First-principles data

| formula | symmetry | case | functional | result |
|---|---|---|---|---|
| monoclinic UOs2Si2 | C2/m, No. 12 | neutral Os monovacancy (V_Os), 30-atom cell | r2SCAN meta-GGA | mean density of states in a window of roughly ±0.4 eV centred on EF 0.643 states/eV per atom; cell spin magnetic moment 0.001 Bohr magnetons; maximum spin magnetic moment on a single atom 2.090 Bohr magnetons |
| tetragonal HfTiTaPd | P4mm, No. 99 | Zr dopant on a Ti site (Zr_Ti), 1 in 8 | HSEsol | mean density of states in a window of roughly ±0.4 eV centred on EF 0.698 states/eV per atom |